DFT results

Task: estimate the r²SCAN+D3(BJ) result for 2H-WSe$_{2}$ (applied [1$\bar{1}$00]–[11$\bar{2}$0] shear of +2.25%).
Answer: strain energy 2.626 meV atom⁻¹ and τ$_{shear}$ 1.821 GPa

Task: estimate the SG4 result for BaRhIrSn$_{2}$ [No. 119].
Answer: density of electronic states g(E) within roughly 0.2 eV on either side of the Fermi level 0.412 states/eV per atom, Voigt–Reuss–Hill shear modulus 41.87 GPa, VRH-averaged elastic modulus E 107.0 GPa, elastic stiffness constant C$_{11}$ 139.4 GPa, elastic stiffness constant C$_{12}$ 63.60 GPa and elastic stiffness constant C$_{13}$ 57.41 GPa

Q: What does r²SCAN+rVV10 give for ordered ZrS$_{0.25}$Te$_{1.75}$ [No. 156] (remark: without LO-TO splitting)?
A: The highest optical phonon frequency at Γ is 286 cm⁻¹.

Q: What does GGA-PBEsol give for ordered Cd$_{0.2}$Mg$_{0.6}$Zn$_{0.2}$S$_{0.4}$Te$_{0.6}$ [No. 8] (-1.6% (001) biaxial strain)?
A: The softest optical mode frequency at q = 0 (negative if unstable) is 36.45 cm⁻¹.

Q: What does GGA-PBEsol give for CoWF$_{6}$ [No. 148]?
A: The magnetization M is 0.12 Bohr magnetons per atom.

Q: What does r²SCAN give for ordered BeSn$_{0.5}$Ge$_{0.5}$P$_{2}$ [No. 82]?
A: The density is 3.706 g/cm³, the mean nearest-neighbour (NN) spacing is 2.240 angstrom, the a-axis length is 5.296 angstrom, the lattice parameter c is 10.65 angstrom and the average distance from the Be site to its 4 nearest neighbors is 2.191 angstrom.

Q: What does GGA-PBEsol give for Hf$_{2}$MnRu [No. 225]?
A: The density of electronic states g(E) within roughly 0.2 eV on either side of the Fermi level is 0.822 states/eV per atom, the avg. Fermi velocity v$_{F}$ is 3.744 10⁵ m/s, the near-E$_{F}$ spin polarization is -41.45 %, the Voigt–Reuss–Hill shear modulus is 84.68 GPa, the VRH-averaged elastic modulus E is 221.6 GPa and the elastic stiffness constant C$_{11}$ is 350.5 GPa.

Q: What does MACE-MPA-0 (machine-learned potential) give for LaAlTa2O8 [Cmmm]?
A: The enthalpy of formation is -3.11 eV per atom.

Task: estimate the PET-OMAD-S (machine-learned potential) result for MgBeGe$_{2}$As$_{4}$ [No. 82].
Answer: elastic stiffness constant C$_{44}$ 39.86 GPa, polycrystalline Poisson's ratio ν (Hill average) 0.286, v$_{L}$ (polycrystal) 4.769 km/s, polycrystalline shear wave velocity 2.611 km/s and θ$_{D}$^el 309.0 K

Task: estimate the PET-OMat-S (machine-learned potential) result for zinc-blende AlP [F-43m].
Answer: V/N 20.9 Å^3/atom

Task: estimate the HISS result for Ag$_{2}$FeInO$_{4}$ [No. 12].
Answer: V/N 13.5 Å^3/atom

Q: What does GGA-PBEsol give for monoclinic Ba$_{2}$BiTaO$_{6}$ (+1% (100) biaxial strain)?
A: The softest optical mode frequency at q = 0 (negative if unstable) is 53.40 cm⁻¹, the average ε$_{∞}$ is 5.689 and the static refractive index n(0) averaged over directions is 2.385.

Q: What does PET-OMat-S (machine-learned potential) give for ordered Ta$_{0.5}$Nb$_{0.5}$Ni$_{2}$Al$_{3}$ [No. 139]?
A: The enthalpy of formation is -0.54 eV per atom.

Q: What does r²SCAN give for ordered ScW$_{0.5}$Mo$_{0.5}$ [No. 99]?
A: The a-axis length is 3.224 angstrom, the lattice parameter c is 7.557 angstrom, the density is 7.814 g/cm³ and the mean nearest-neighbour (NN) spacing is 2.778 angstrom.

Task: estimate the GGA-PBEsol result for FeAl3 [P42/mnm] (on the lattice of FeIn3).
Answer: softest optical mode frequency at q = 0 (negative if unstable) 91.23 cm⁻¹

Task: estimate the r²SCAN result for Hf$_{3}$TaPd$_{2}$Si$_{4}$ [No. 8].
Answer: density 10.76 g/cm³, mean nearest-neighbour (NN) spacing 2.511 angstrom, a-axis length 8.808 angstrom, lattice constant b 5.325 angstrom, lattice parameter c 7.597 angstrom and β (conventional cell) 115.6 deg

Q: What does SevenNet-l3i5 (machine-learned potential) give for AlBiO$_{4}$ [No. 65]?
A: The enthalpy of formation is -1.65 eV per atom.

Task: estimate the MS-PBEl result for Ca6SSe3Te2 [C2/m].
Answer: calculated lowest direct band-gap energy E$_{dir}$ 2.249 eV

Q: What does GGA-PBEsol give for Co$_{2}$PdSi$_{2}$ [No. 127]?
A: The elastic stiffness constant C$_{33}$ is 415.1 GPa, the elastic stiffness constant C$_{44}$ is 80.88 GPa, the polycrystalline Poisson's ratio ν (Hill average) is 0.317, the v$_{L}$ (polycrystal) is 6.646 km/s, the polycrystalline shear wave velocity is 3.441 km/s and the θ$_{D}$^el is 508.6 K.

Task: estimate the rev-vdW-DF2 result for MgLaYAl [No. 216].
Answer: enthalpy of formation -0.28 eV per atom

Task: estimate the PBEsol+D3(BJ) result for double perovskite WCdBa₂O₆.
Answer: softest optical mode frequency at q = 0 (negative if unstable) -106.2 cm⁻¹, average ε$_{∞}$ 4.887, static refractive index n(0) averaged over directions 2.211 and linear birefringence (e-ray index minus o-ray index) 0.000

Q: What does SevenNet-l3i5 (machine-learned potential) give for BaSr2Zn3O6 [C2]?
A: The V/N is 16.4 Å^3/atom.

Q: What does GGA-PBEsol give for Hf$_{2}$N [No. 136]?
A: The density of electronic states g(E) within roughly 0.4 eV on either side of the Fermi level is 0.420 states/eV per atom and the highest Gamma-point phonon wavenumber of the calculated cell is 572.1 cm⁻¹.

Task: estimate the OFR2 result for CsKPbF6 [P3m1].
Answer: calculated band-gap energy 3.62 eV

Q: What does HSE give for YSBr [Pmmn] (remark: doubtful: it includes the strain energy of another functional's geometry)?
A: The enthalpy of formation is -2.29 eV per atom.

Q: What does MACE-MPA-0+D3(BJ) (machine-learned potential) give for ordered Mg$_{0.4}$Zn$_{0.6}$S$_{0.2}$Te$_{0.8}$ [No. 160] ((11$\bar{2}$0) in-plane biaxial strain of +1.5%, no out-of-plane cell relaxation)?
A: The strain energy is 4.435 meV atom⁻¹ and the average in-plane stress (tensile positive) is 1.627 GPa.

Q: What does HSE give for Na$_{2}$CdHfSe$_{2}$Te$_{2}$ [No. 42]?
A: The softest optical mode frequency at q = 0 (negative if unstable) is 37.38 cm⁻¹.

Q: What does r²SCAN give for Sc$_{4}$PSe$_{3}$ [No. 221] ((111) in-plane biaxial strain of +2%, no out-of-plane cell relaxation)?
A: The softest optical mode frequency at q = 0 (negative if unstable) is 80.52 cm⁻¹.

Task: estimate the GGA-PBEsol result for NaYRuH6 [F-43m].
Answer: Voigt–Reuss–Hill shear modulus 47.93 GPa, VRH-averaged elastic modulus E 117.4 GPa, elastic stiffness constant C$_{11}$ 136.8 GPa, elastic stiffness constant C$_{12}$ 38.36 GPa and elastic stiffness constant C$_{44}$ 47.10 GPa

Q: What does GGA-PBEsol give for CaGaN [No. 129]?
A: The enthalpy of formation is -0.80 eV per atom.

Task: estimate the r²SCAN result for In3AlSb2As2 [R3m] (+1.2% biaxial strain in the (0001) plane).
Answer: V/N 30.8 Å^3/atom

Task: estimate the PET-OMat-S (machine-learned potential) result for CuGaGe [No. 216].
Answer: bulk modulus K 78 GPa